Simulation summary

formula  symmetry  system  functional  remark  midgap formation energy [eV]
mercury beryllium selenide (HgBeSe2)  #33  bromine incorporated on the selenium sublattice, under growth conditions most conducive to the defect, on the 4a site at (0.05, 0.6, 0.67)  r²SCAN with HSE06 band edges  further charges may be stable  0.42
lithium aluminum telluride (LiAlTe2)  #122  nickel incorporated on the lithium sublattice, under the most favorable growth conditions for the defect  r²SCAN+rVV10 with HSE06 band edges  further charges may be stable  0.89